DFT results

Q: What does r²SCAN+rVV10 give for a surface O atom (bonded to 2 Sn, and to In of the adsorbate; 0.7 Å below the adsorbate-free surface's top heavy atom) beside the adsorbed product of the step O-InMe2* + H2O → O-InMe(OH)* + CH4 (earlier: InMe3 binds at O-H and loses Me as CH4) on hydroxylated rutile SnO₂(110) (OH_t 4.7 nm⁻², OH_br 4.7 nm⁻²) (adsorption density 0.78 nm⁻²) (remark: the product may have lower forms)?
A: The bond length O-Sn is 2.06 Å and the bond length O-In (to the adsorbate) is 2.10 Å.